Simulation summary

Crystal & Case & Theory & Remark & C 1s CLS with the bare-surface work function added, vs. gaseous Ru(dmbd)(CO)3 (C site bonded to O and Ru) [eV] & Initial-state part of the C 1s shift (relative to C bonded to O and Ru in gaseous Ru(dmbd)(CO)3, after adding the adsorbate-free surface's work function) [eV] & Final-state (screening) part of the C 1s shift (relative to C bonded to O and Ru in gaseous Ru(dmbd)(CO)3, after adding the adsorbate-free surface's work function) [eV] \\
\hline
Mo(110) surface with a 1/2 ML (2×1) oxygen overlayer in threefold sites & C atom (in C8H10O2Ru; bonded to O and Ru, and to 3 Mo of the surface) of reacted tricarbonyl(2,3-dimethylbutadiene)ruthenium (split into C8H10O2Ru (on Mo and O) and CO (on Mo)), at a coverage of 0.89/nm² & r2SCAN ΔSCF on r2SCAN+rVV10 geometries & not checked against measurements; other products may be lower & -2.94 & 0.68 & -3.62 \\